Simulation summary

According to r2SCAN meta-GGA, the (100) surface plane of Zn$_{4}$O$_{3}$S (I$\bar{4}$2m) (film 7.2 angstroms in thickness) has an ionization potential of 4.85 eV.